1. single Ru adatom on the Ta(110) surface: transition-state theory on RPBE with r²SCAN+rVV10's prefactor (remark: the same calculation in r2SCAN+rVV10 missed its lab check on barriers) rate per path of hopping in the easiest direction (25 °C) 18 s⁻¹, rate per path of hopping in the easiest direction (100 °C) 2900 s⁻¹, rate per path of hopping in the easiest direction (250 °C) 930000 s⁻¹, rate per path of hopping in the easiest direction (400 °C) 2.3e+07 s⁻¹
2. Ru (ruthenium) in P63/mmc, freestanding nanowire (growth direction [0001], diameter 0.99 nm), 24 atoms per unit cell, T = 300 K, transport along the wire axis: r2SCAN (remark: not checked against measurements; magnetic here, unlike the bulk, perhaps spuriously; functionals differ widely on its moments) ballistic conductance (Fermi level shifted by -0.2 eV) 7.90 G₀, ballistic conductance (Fermi level shifted by -0.1 eV) 7.61 G₀, ballistic conductance (Fermi level shifted by +0.1 eV) 6.48 G₀, ballistic conductance (Fermi level shifted by +0.2 eV) 8.54 G₀
3. amorphous In-Ga-Zn-O (In:Ga:Zn = 2:1:1), In atom (bonded to 5 O at 2.05 to 2.27 Å), quenched structure 1, no defects: LAK on r²SCAN geometries (remark: such values missed their lab check, which had only other elements; a learned potential made the glass) quadrupole coupling C_Q of ¹¹⁵In -270 MHz
4. [GaCl2(OH)(H2O)2] species in an aqueous medium, trigonal bipyramid, spin singlet: ωB97M-V/SMD//B3LYP-D4 with 12 explicit outer waters total intrinsic atomic orbital charge on the outer waters 0.19 e
5. O-adsorbed Pt(111) (θ = 15.0 O/nm², initially adsorbate-free surface), periodic surface cell, 0.80 nm² in area: r²SCAN+rVV10 (remark: a rebuilt layer, which a real surface needn't reach; from a provisional projection; r2SCAN+rVV10's magnetism here may be an artefact) mean O-Pt ICOHP (added O bonded to 3 Pt) -3.32 eV, mean O-Pt bond order ICOBI (added O bonded to 3 Pt) 0.45
6. bare W(110), reaction Hf(NMe2)4 → C8H23HfN4* + H* (by C-H scission; Hf(NMe2)4 = tetrakis(dimethylamido)hafnium) at a full inhibitor layer of aniline (bound by aniline → C6H6N* + ½ H2; 2.0 per nm²), 1.48 nm² cell, gas at 10 Pa: transition-state theory on optB88-vdW//r²SCAN+rVV10 (remark: not checked against measurements; assumes that the H is carried off; its electronic state is in doubt; with estimated vibrations) log10 of the net rate per site in s⁻¹, ignoring competing reactions (150 °C) 0.0, log10 of the net rate per site in s⁻¹, ignoring competing reactions (250 °C) -1.3, log10 of the net rate per site in s⁻¹, ignoring competing reactions (350 °C) -2.2
7. the gas-phase dissociation WCp(NO) → W(NO) + Cp: ωB97M-V//ωB97X-D3(BJ) (remark: not checked against measurements; a ground state's spin is unsure; spin-contaminated) bond dissociation energy at 0 K 4.35 eV
8. F atom transfer from adsorbed Al(C2H5)F2 to the Al-terminated RuAl(100) surface, leaving Al(C2H5)F*: optB88-vdW//rev-vdW-DF2 (remark: this method puts whole depositions too far uphill) reaction energy (each species adsorbed separately) 0.79 eV
9. amorphous phase of InGaZnO4 (270 K/ps quench), O atom (neighbours Ga at 1.88 Å (which has 5 O), In at 2.15 Å (5 O), Ga at 2.15 Å (5 O); 2.63 Å from the defect) at an O vacancy holding one H (charge +1; as H on metal; the missing O was bonded to 1 In, 1 Ga and 2 Zn; nearest metals Ga at 1.9 Å, In at 2.2 Å, Zn at 2.3 Å, Zn at 2.5 Å and Zn at 3.6 Å): HSE06 on r²SCAN geometries (remark: such values missed their lab check; a learned potential made the glass; includes a lasting rearrangement of the glass) quadrupole coupling C_Q of ¹⁷O 5.22 MHz, field-gradient asymmetry η 0.38
10. free-standing (001) slab of polar orthorhombic (Pca21) HfO2 with 6 cation layers, polar c axis, 1 O replaced by N on the positive surface and 1 by F on the negative surface per 26 Å² cell: r²SCAN on r²SCAN+rVV10 geometries (remark: not checked against measurements; rough, as the bare film leaves this phase) energy change from the bare film (per pair of charges put on the faces, taking up HF and NH3 and giving off H2O, negative if favorable) 2.744 eV
11. bare Mo(110), bis(ethylbenzene)molybdenum adsorbed on a full inhibitor layer of ethanol (bound by EtOH → C2H5O* + ½ H2; 5.9 per nm²), less one molecule per cell,, 1.54 nm² cell: rev-vdW-DF2//r²SCAN+rVV10 (remark: not checked against measurements; the reference layer relaxed to a lower form) molecular adsorption energy (negative if bound) -0.63 eV
12. Re adatom on free-standing 1L 1H-MoS2 with one top-face S atom exchanged for O, activated state for permeation through the membrane: r²SCAN+rVV10 shortest Re-Mo distance 2.33 Å, deformation energy of the sheet 7.42 eV